Co4 Ni1 Ta1 [F4̄3m] by DFT-r2SCAN (remark: doubtful) => incompressibility 213 GPa
Co1 Cr1 [Pnma], under an applied pressure of 20 GPa by WC => electronic DOS in a window of about ±0.2 eV centered on the Fermi energy 1.071 states/eV per atom